First-principles data

Q: What does HISS give for near-interfacial H_i defect in an a-ZrO₂/a-Al₂O₃ stack (z = 1.7 Å into a-Al₂O₃ (z = 0 at interface 1), nearest bonded atoms 1 O at q = +1 and 1 Al at q = -1) (remark: one site in one model; a metastable level in HSE06; the H stays a proton, with its electrons on the stack's own atoms; the same calculation in HSE06 missed its lab check)?
A: The Fermi level above the amorphous ZrO₂ VBM at which charge states +1 and 0 have equal formation energy is 5.24 eV and the Fermi level above the amorphous ZrO₂ VBM at which charge states 0 and -1 have equal formation energy is 3.54 eV.